Simulation summary

GGA-PBEsol run on ZrO2 in P42/nmc, (100) surface, 9.0 Å film finished: γ_surf = 1.52 J/m2; vs measured: ZrO2 (tetragonal, P42/nmc): mean surface energy = 0.9 J/m² (nanostructure, surface enthalpy, nanocrystalline samples, area from XRD crystallite size, oxide melt solution calorimetry)
GGA-PBEsol run on gold(111) surface, film thickness 11.8 Å finished: γ_surf = 0.96 J/m2; vs measured: Au (Fm-3m): mean surface energy = 1.41 J/m² (near melting point)
GGA-PBEsol run on NiAs-type platinum monobismuthide(10-10) surface, film thickness 7.6 Å finished: γ_surf = 0.76 J/m2
PBE+D3 run on β-germanium(IV) nitride(0001) surface, film thickness 6.2 Å (remark: doubtful: it includes the strain energy of another functional's geometry) finished: γ_surf = 2.00 J/m2
revTPSS run on trigonal tellurium(0001) surface, film thickness 14.0 Å finished: γ_surf = 0.54 J/m2
PET-OMAD-S (machine-learned potential) run on HfZrCN in P4/mmm, (110) surface, 4.6 Å film finished: γ_surf = 1.60 J/m2
r2SCAN meta-GGA run on indium(III) antimonide(110) surface, film thickness 4.7 Å finished: γ_surf = 0.37 J/m2
GGA-PBE run on C54-titanium disilicide(010) surface, film thickness 8.3 Å finished: γ_surf = 1.86 J/m2
WC run on wolfram(110) surface, film thickness 4.5 Å (remark: doubtful: it includes the strain energy of another functional's geometry) finished: γ_surf = 3.34 J/m2; vs measured: W (Im-3m): mean surface energy = 2.8 J/m² (crystal-vapor)
GGA-PBEsol run on chalcopyrite MgSnP2(110) surface, film thickness 6.3 Å (remark: doubtful: it includes the strain energy of another functional's geometry) finished: γ_surf = 0.82 J/m2
GGA-PBE run on α-cobalt metal(10-10) surface, film thickness 8.6 Å finished: γ_surf = 2.28 J/m2; vs measured: Co (β (HCP), P63/mmc): mean surface energy = 2.1 J/m²
revPBE run on silicon dioxide(100) surface in Pna2_1, film thickness 10.2 Å (remark: doubtful: it includes the strain energy of another functional's geometry) finished: γ_surf = 1.84 J/m2; vs measured: SiO2 (phase not stated): mean surface energy = 0.2577 J/m² (powder, filler surface in air, sum of dispersion and polar components, gravimetric wetting measurement)
PET-OMat-S (machine-learned potential) run on Sc3CoC4(010) surface in Immm, film thickness 6.4 Å finished: γ_surf = 2.11 J/m2
CHGNet 0.3.0+D3(BJ) (machine-learned potential) run on LiAgTe(110) surface in F-43m, film thickness 9.2 Å finished: γ_surf = 0.42 J/m2
r2SCAN meta-GGA run on NaLiCl2 in P4/mmm, (110) surface, 8.1 Å film (remark: doubtful: it includes the strain energy of another functional's geometry) finished: γ_surf = 0.18 J/m2
rev-vdW-DF2 run on orthorhombic BaCl2 in Pnma, (001) surface, 14.0 Å film (remark: doubtful: it includes the strain energy of another functional's geometry) finished: γ_surf = 0.39 J/m2